Computed values

At the hybrid DFT (HSE06) level, the (N_C + Va_Si) complex in 4H-SiC (4H polytype, charge 0, spin 3/2, on the hexagonal site of C and the quasi-cubic site of Si, about Cs symmetry, nucleus: Si with 4 C at 1.85 to 1.89 Å, 1.85 Å from the atom with the most spin, mean of 4 alike) (remark: a state with opposed spins is lower; not HSE06's ground state) shows a net spin on the atom (in its Voronoi cell) of 0.012 electrons, a net s spin on the atom (in its PAW sphere) of -0.004 electrons, a net p spin on the atom (in its PAW sphere) of -0.009 electrons and a net d spin on the atom (in its PAW sphere) of 0.013 electrons.

At the r²SCAN on HSE06 geometries level, F on O's site next to Sn on Si's site in α-quartz SiO2 (space group P3221) (charge 0, spin 1/2, about C1 symmetry, nucleus: Sn with 3 O at 1.93 to 1.97 Å, part of the defect and with the most spin) shows a net spin on the atom (in its Voronoi cell) of 0.493 electrons.

According to hybrid DFT (HSE06), interstitial Re in diamond cubic Si (space group Fd-3m) (charge 0, spin 1/2, about D2 symmetry, nucleus: Si with 4 Si at 2.35 to 2.39 Å and 1 Re at 2.72 Å, 2.72 Å from the atom with the most spin, mean of 2 alike, the lower in isotropic coupling's size of 2 such) (remark: sensitive to the k-mesh) has a net spin on the atom (in its Voronoi cell) of 0.004 electrons, a net s spin on the atom (in its PAW sphere) of -0.002 electrons, a net p spin on the atom (in its PAW sphere) of -0.007 electrons and a net d spin on the atom (in its PAW sphere) of 0.004 electrons.

At the r²SCAN on HSE06 geometries level, the (Si_N + Va_N) complex in β-Si₃N₄ (charge +1, spin 1/2, on the N site with 3 Si at a mean 1.73 Å and the N site with 3 Si at a mean 1.74 Å, about C1 symmetry, nucleus: Si with 3 N at 1.73 Å, with the most spin) shows a net spin on the atom (in its Voronoi cell) of 0.286 electrons.